First-principles data

| crystal | space group | case | theory | remark | ³³S A-tensor eigenvalue with the smallest absolute value [MHz] | sulfur-33 hyperfine interaction principal value of second-largest magnitude [MHz] | largest-magnitude principal component of A(³³S) [MHz] |
|---|---|---|---|---|---|---|---|
| monoclinic hafnium dioxide | P21/c, monoclinic | S-vacancy pair (S(O)–V(O)), charge +1, spin 1/2, on the O site with 3 Hf at a mean 2.08 Å and the O site with 3 Hf at a mean 2.08 Å, about C1 symmetry, nucleus: S with 4 Hf at 2.37 to 2.94 Å, part of the defect, 3.82 Å from the atom with the most spin | DFT-HSE06 | the isotropic part lacks core polarization | 31.6 | 31.8 | 40.7 |
| zinc-blende GaP | F-43m | S on P's site next to S on P's site, charge +1, spin 1/2, about C2v symmetry, nucleus: S with 4 Ga at 2.38 to 2.53 Å, part of the defect, 2.53 Å from the atom with the most spin, mean of 2 alike | DFT-HSE06 | this charge is never the stable one; the isotropic part lacks core polarization | 113 | 114 | 132 |
| 4H-SiC | P63mc | Mg on Si's site next to S on C's site, 4H polytype, charge +1, spin 1/2, on the quasi-cubic site of C and the quasi-cubic site of Si, about C1 symmetry, nucleus: S with 3 Si at 2.16 to 2.17 Å and 1 Mg at 2.36 Å, part of the defect, 3.29 Å from the atom with the most spin | DFT-HSE06 | the isotropic part lacks core polarization | -2.46 | -4.11 | -4.31 |